| compound | space group | case | theory | remark | result |
|---|---|---|---|---|---|
| YAl3O6 | R3 | - | HSE06 | - | calculated smallest direct gap 6.838 eV |
| FeCo$_{2}$Ni | No. 123 | (001) plane strained biaxially by +2.4% | PBEsol | - | magnetic moment 1.58 μ_B/atom |
| Mo4S5Se3 | P3m1 | +1% biaxial strain in the (0001) plane | rev-vdW-DF2 | - | perpendicular strain ε$_{⊥}$ along the (0001) normal -0.496 % |
| Ni7Al2Ge2 | P-6m2 | -0.75% biaxial strain in the (0001) plane | PBEsol | - | average volume per atom 11.8 Å³/atom |
| PbCdS2 | P4/mmm | - | LAK | - | average volume per atom 24.8 Å³/atom |
| ordered Ge$_{0.5}$Sn$_{0.5}$O$_{2}$ | No. 14 | (001) plane strained biaxially by +0.8% | PET-MAD-S 1.6 (machine-learned potential) | - | E$_{strain}$ 1.497 meV atom⁻¹; mean biaxial stress (tension positive) 2.773 GPa |
| CuAl3 | Pm-3m | - | r2SCAN | - | DOS within ~0.2 eV of E$_{F}$ 0.340 states/eV per atom; modulus of rigidity (Hill average) 44.62 GPa; VRH-averaged elastic modulus E 117.0 GPa; relative energy vs. the C2/m polymorph 13.54 meV atom⁻¹; Poisson's ratio from the Hill-averaged bulk and shear moduli 0.311; polycrystalline P-wave velocity 6.317 km/s |
| Fe5Pt2Ni3 | P2/m | at 4 GPa | r2SCAN | - | calculated E$_{gap}$ 0.00 eV |
| Na$_{2}$ReMoO$_{6}$ | No. 148 | - | RPBE | - | calculated E$_{gap}$ 0.00 eV |
| B$_{3}$NP$_{2}$ | No. 44 | (100) plane strained biaxially by +2% | GLLB-SC | - | direction-averaged hole mass m$_{h}$ (harmonic mean) 0.300 m_0 |
| NiCuIn$_{2}$ | No. 10 | - | PBE | doubtful: it includes the strain energy of another functional's geometry | heat of formation -0.11 eV/atom |
| La4S5O | Cm | - | PBE | - | heat of formation -2.38 eV/atom |